First-principles data

* gaseous GeMe3, name: trimethylgermanium: binary-encounter-Bethe (BEB) theory on G0W0 levels//ωB97X-D3(BJ) (remark: not checked against measurements) 50 eV total electron ionisation (EI) cross-section 13.6 Å², 70 eV total electron ionisation (EI) cross-section 13.9 Å², 100 eV total electron ionisation (EI) cross-section 13.2 Å², 200 eV total electron ionisation (EI) cross-section 10.0 Å², 500 eV total electron ionisation (EI) cross-section 5.68 Å², 1000 eV total electron ionisation (EI) cross-section 3.39 Å²
* Cl/Si0.5Ge0.5(100)-(2×1) at a coverage of one Cl on each dimer atom, etch step (*Ge)(*Si)GeCl2 + HCl(g) → (*Ge)GeCl3 + *SiH (HCl breaking the Ge-Si back bond; once the site has reacted with 1 HCl), the Ge whose 2.41 Å bond is severed, initially bonded to Cl (2.17, 2.18 Å), Si (2.41 Å) and Ge (2.45 Å), simulation cell of 1.22 nm²: transition-state theory on HSE06-D3(BJ)//r2SCAN+rVV10 (remark: r2SCAN+rVV10 missed its lab check on barriers; a lower path may exist; includes the strain of a crowded layer; one random arrangement of the alloy) log₁₀ of the barrier-crossing rate (s⁻¹ per free site) from the gas phase at 25 °C and 1 Torr -26.4, log₁₀ of the barrier-crossing rate (s⁻¹ per free site) from the gas phase at 250 °C and 1 Torr -14.0, log₁₀ of the barrier-crossing rate (s⁻¹ per free site) from the gas phase at 600 °C and 1 Torr -7.2, log base 10 of the per-second reaction rate constant of the adsorbed species at 25 °C -20.3, log base 10 of the per-second reaction rate constant of the adsorbed species at 250 °C -6.8
* CHCHCHCCHCH* on Rh(100): rev-vdW-DF2 (remark: this method missed its lab check) ΔEf [CH4(g)/H2(g) reference] 4.73 eV
* amorphous InGaZnO_x (In/Ga/Zn molar ratio 2/1/2), O atom (bonded to 3 In and 1 Zn; 2.23 Å from the defect) at an O vacancy holding two H (charge +2; as one H on metal and a hydroxyl; the missing O was bonded to 2 In and 1 Zn; nearest metals In at 1.8 Å, Zn at 2.5 Å, Zn at 2.7 Å, In at 2.8 Å and Zn at 3.2 Å): r2SCAN (remark: such values missed their lab check; a learned potential made the glass; the structure isn't a minimum in HSE06; includes a lasting rearrangement of the glass) NQCC C_Q for ¹⁷O 2.40 MHz, quadrupolar asymmetry 0.28
* aqueous conversion of [Bi(C2H6NO)(C2H8NO)(H2O)4]³⁺ (distorted pentagonal bipyramidal, singlet, ligand bound by 1 alcohol O, 1 alcohol OH and 1 amine N, protonated at amine N and coordinated alcohol O) to [Bi(C2H7NO)2(H2O)5]³⁺ (pentagonal bipyramidal, singlet, ligand bound by 1 alcohol O and 1 amine N, protonated at alcohol O and amine N), balanced by liquid water; ligand, in any protonation state: ethanolamine: r2SCAN-D4/SMD//B3LYP-D4 with no outer waters (remark: not checked against measurements) standard Gibbs free energy change at 25 °C 26.0 kJ/mol
* amorphous InGaZnO_x (In/Ga/Zn molar ratio 5/1/3), O atom (bonded to 1 In, 2 Ga and 1 Zn at 1.90 to 2.25 Å), no defects, quench #6: r2SCAN (remark: such values missed their lab check; a learned potential made the glass) NQCC C_Q for ¹⁷O 1.61 MHz, quadrupolar asymmetry 0.43
* the reaction AlHI* → AlH* + I* on Al/Cu-terminated η2-CuAl(001) (axes b < c < a): harmonic transition-state theory on rev-vdW-DF2 (remark: this method missed its lab check on barriers) log10 kf(200 °C) in s⁻¹ 9.6, log10 kf(300 °C) in s⁻¹ 10.1, log10 kf(400 °C) in s⁻¹ 10.4, log10 of the backward rate constant in site⁻¹ s⁻¹ at 300 °C and unit coverages 8.3
* NiCl + GeH3Cl abstraction channel of the gas-phase NiCl2 + GeH3 reaction: r2SCAN-D4//ωB97X-D3(BJ) (remark: the same calculation in ωB97M-V missed its lab check on activation energies) transition-state enthalpy (298 K, doublet, step 1 of 2) relative to infinitely separated reactants -156.3 kJ/mol
* GaF3(01-12) plus one GaF3 unit, reaction Ga(NMe2)* + 2 F* → GaF2(NMe2)(g) at the added Ga atom (originally bonded to 6 F), cell area 2.01 nm²: r2SCAN+rVV10 (remark: not checked against measurements; a state may be metastable) energy to desorb the etch product 3.60 eV
* zircon-type ZrSiO4, Li_Si center: HSE06 (remark: the host's gap may be too narrow) E(+2/+1) - E_VBM 1.37 eV, E_CBM - E(+2/+1) 5.09 eV, E(+1/0) - E_VBM 1.80 eV, E_CBM - E(+1/0) 4.66 eV, E(0/-3) - E_VBM 2.21 eV, E_CBM - E(0/-3) 4.25 eV
* (10-10) facet of LaCl3, reaction La* + 3 Cl* + H2O(g) → La vacancy + LaCl2(OH)(g) + HCl(g) at a top La atom (originally bonded to 8 Cl), cell area 1.96 nm²: HSE06-D3(BJ)//r2SCAN+rVV10 (remark: r2SCAN+rVV10 missed its lab check on which materials etch) overall ΔE per removed atom 5.67 eV
* the reaction H2O* → OH* + H* on Si-terminated IrSi(011) (axes b < a < c) precovered with 15.3 Si per nm², 1.57 nm² cell: rev-vdW-DF2 (remark: this method missed its lab check on clean surfaces' barriers; the layer is metastable) transition-state energy relative to the gas-phase reactant -0.24 eV, ΔETS relative to the clean surface (gas-phase reference for both) 0.27 eV
* ordered Hf0.5Zr0.5O2 [Pc], Sr_Hf–N_O complex, polar orthorhombic phase, Hf and Zr in alternate (001) planes, charge 0, spin 1/2, on the O site with 2 Hf and 1 Zr at a mean 2.11 Å, about C1 symmetry, nucleus: Zr with 6 O at 1.99 to 2.26 Å and 1 N at 2.19 Å, 2.19 Å from the atom with the most spin: HSE06 CQ(⁹¹Zr) -35.3 MHz, η_EFG 0.38, net spin within the atom's Voronoi cell -0.010 electrons, l = 0 projected spin population in the atom's PAW sphere -0.002 electrons, p-projected spin magnetization within the atom's PAW sphere -0.001 electrons, d contribution to the site's PAW-sphere spin magnetisation -0.008 electrons
* hexagonal La2O3, Pt_La center: DD-RSH-CAM (remark: this charge state isn't settled) minimum Pt–O interatomic distance in charge state +1 2.08 angstrom, Δr(Pt) from the lattice site, q = +1 0.31 angstrom, minimum Pt–O interatomic distance in charge state -1 2.01 angstrom, Δr(Pt) from the lattice site, q = -1 1.20 angstrom, minimum Pt–O interatomic distance in charge state -3 2.01 angstrom, Δr(Pt) from the lattice site, q = -3 1.28 angstrom
* Ni3Si [Pm-3m], Mn migration by the vacancy mechanism, on Ni's site, paired with a vacancy of Ni: r2SCAN (remark: not checked against measurements) Eb(solute–vacancy), with Eb > 0 for attraction 0.08 eV
* slab model of the orthorhombic Pca21 ZrO2 (001) surface (free-standing, 6 cation layers), Sn-doped in the outermost cation plane of the negative polar face, 1 Zr replaced per 1×2 cell of 53 Å², 2 H⁺ per cell added to that face and 2 OH⁻ to the positive face, polar axis c: r2SCAN+rVV10 (remark: not checked against measurements; sensitive to the arrangement of H) doping-induced change in the vacuum level difference (positive polar surface minus negative polar surface) 0.00 eV
* the reaction W(C6H6)2* → W(C6H6)* + C6H6* on W(110): RPBE//rev-vdW-DF2 (remark: this method puts whole depositions too far uphill; an adsorbate's ring lies on the surface, and has nearly left its metal) energy of reaction with all species adsorbed separately -3.40 eV
* adlayer of tmeda on Al-terminated NiAl(100), 1.0 nm² cell, tmeda: tetramethylethylenediamine: rev-vdW-DF2 (remark: not checked against measurements) E_ads per adsorbate at 1.0 nm⁻² (average, negative = bound) -1.74 eV, E_ads per adsorbate at 2.0 nm⁻² (average, negative = bound) -1.22 eV, E_ads per adsorbate at 3.0 nm⁻² (average, negative = bound) -1.11 eV
* ZnO, layered hexagonal, buckling suppressed by constraint, cation-site dopants Li (4.17%) and Y (4.17%), σ = 0, single SQS configuration, Zn44Li2Y2O48: r2SCAN+rVV10 Q_Bader(Zn), mean 1.30 e, Q_Bader(Li), mean 0.90 e, Q_Bader(Y), mean 2.16 e, Q_Bader(O), mean -1.32 e
* α-Al2O3 [R-3c], Cu_i–N_O complex, charge +1, spin 1/2, about C1 symmetry, nucleus: O with 4 Al at 1.89 to 2.06 Å and 1 Cu at 2.03 Å, 2.03 Å from the atom with the most spin: PBEsol on HSE06 geometries ¹⁷O A_iso -19.3 MHz, ¹⁷O dipolar hyperfine coupling T (A∥ = a_iso + 2T) -8.59 MHz, CQ(¹⁷O) 1.80 MHz, net spin within the atom's Voronoi cell 0.046 electrons
* Ta4N5 [I4/m], Ti migration by the interstitial mechanism: r2SCAN Bader charge on Ti at the saddle point 1.63 e, μ(Ti) at the transition state 0.02 Bohr magnetons, relaxation volume ΔV_rel at the transition state 12.6 Å3, closest Ti-N contact in the saddle-point configuration 2.00 angstrom
* aqueous reaction with reactants H2O2 and Ge(OH)3(NHGeH3) and products Ge(OH)3(OOH) and GeH3(NH2), undissociated species, c = 1 mol/L, pure H2O as implicit solvent only: LC-ωPBE-D3(BJ)/SMD//B3LYP-D4 (remark: checked against only a few measurements) ΔG_rxn at 25 °C 12.7 kJ/mol
* non-crystalline In-Zn oxide of metal composition In:Zn = 1:5, O atom (bonded to 4 Zn; 3.86 Å from the defect) at an O vacancy holding two H (charge +2; as one H on metal and a hydroxyl; the missing O was bonded to 4 Zn; nearest metals Zn at 1.7 Å, Zn at 2.0 Å, Zn at 2.2 Å, Zn at 2.6 Å and In at 3.1 Å): r2SCAN (remark: not checked against measurements; a learned potential made the glass; includes a lasting rearrangement of the glass; without the cell's charged background, about 0.2 eV higher per unit of positive charge; with the core hole its sign may differ) O 1s binding energy shift in the initial-state approximation, relative to the O mean in the pristine film 0.13 eV, ΔEB(O 1s, initial state) with respect to the same site in the defect-free cell 0.13 eV
* F interstitial in amorphous In-Ga-Zn-O (In:Ga:Zn = 2:3:1), site where it relaxes to a fluoride ion in charge state -1, F coordinated to two In atoms at 2.12 and 2.17 Å, EF at the CBM, relative to ½F2: DD-PBE0 (remark: a learned potential made the glass; not checked against measurements; one site in one model; includes a lasting rearrangement of the glass) ΔEf (charge -1) -3.14 eV
* N vacancy near the interface of SiO2 on Si3N4 (model 2), 4.9 Å from interface 2 in a-Si3N4, coordinated by 3 Si: HSE06 (remark: one site in one model) net spin polarization N↑ − N↓ in charge state +1 0.00 Bohr magnetons, minimum silicon–silicon separation across the vacancy in the +1 charge state 2.35 angstrom
* H-covered GaN(0001)-2×2 with N adatoms, reaction AlCl3(g) + H* → AlCl2* + HCl(g) (exchange with a surface group; the molecule's Cl atom bonds to the surface group's H atom, and the rest of the molecule stays on the surface) at a surface N adatom, 1.05 nm² cell: ωB97M-V//r2SCAN+rVV10 (remark: not checked against measurements) adsorption energy prior to reaction, negative for binding -3.68 eV, E_rxn (separated products vs. separated reactants) 0.28 eV
* bare Al(111) substrate, ordered monolayer of the alkyne C14H26 (R-C≡CH → RCC* + ½ H2, R = dodecyl), packing density 4.84 molecules/nm², 1 per supercell: r2SCAN+rVV10 on rev-vdW-DF2 geometries (remark: not checked against measurements; a thicker slab binds a little more weakly) per-molecule reaction energy ΔEr (from the uncoated surface and gaseous reactant, ΔEr < 0 favorable) -1.39 eV
* fluorinated (001) surface of monoclinic HfO2 with a bridging F coverage of 7.6 nm⁻², N atom (bonded to H and 2 Si) of intact adsorbed SiMe3(NHSiMe3), coverage 0.95 × 10¹⁴ cm⁻²: HSE06 ΔSCF on r2SCAN+rVV10 geometries (remark: its lab check passed, but had no case like this; one of several forms of this termination; the surface is metastable, as it has a lower form) N 1s core ionization energy (relative to the vacuum level of the surface with no adsorbate, calibrated using one experimental peak) 403.16 eV
* MoBr2 adsorbed on the Si-terminated Mo3Si(110) surface precovered with 17.7 Si atoms/nm², A = 1.35 nm²: rev-vdW-DF2 (remark: the surface itself rearranges; the search may have missed a lower arrangement of the layer) net Bader charge of the adsorbate -0.54 e, work function change upon adsorption, ΔΦ 0.33 eV, upper end of the adsorbate's harmonic vibrational spectrum 254 cm^-1
* rutile TiO2, Co_Ti center, charge state +2, total spin 3/2, point group approx. Cs: r2SCAN on HSE06 geometries (remark: a lower, rearranged state exists) summed spin population Σρ(Co) 0.74 electrons, summed spin population Σρ(O) 2.39 electrons, summed spin population Σρ(Ti) -0.13 electrons
* reaction [CoCl2]2(g) + 8 SiHCl3(g) → Co2Si(s) + 7 SiCl4(g) + 4 H2(g): ωB97M-V with measured sublimation enthalpies and rev-vdW-DF2's formation energy of the solid (remark: this method missed its lab check) reaction enthalpy ΔH at T = 298 K -4.96 eV
* gaseous W(CO)5(PMe3), name: pentacarbonyl(trimethylphosphine)tungsten: G0W0@ωB97X-D3(BJ)//ωB97X-D3(BJ) (remark: not checked against measurements) IE of occupied level 13, numbered from the top with degenerate levels merged 15.3 eV, IE of occupied level 14, numbered from the top with degenerate levels merged 15.5 eV, IE of occupied level 15, numbered from the top with degenerate levels merged 15.8 eV, IE of occupied level 16, numbered from the top with degenerate levels merged 16.2 eV, IE of occupied level 17, numbered from the top with degenerate levels merged 18.2 eV, IE of occupied level 18, numbered from the top with degenerate levels merged 18.4 eV